First-principles data

## O vacancy with 2 added H atoms near the amorphous HfO2/amorphous SiO2 interface, d_int = 5.5 Å (in a-HfO2, from interface #1)
HSE06 results
remark: one site in one model; not checked against measurements
binding energy relative to 2 separated H interstitials 3.8 Å deep in amorphous HfO2 (positive for binding), with the Fermi level at the a-HfO2 CBM: -0.64 eV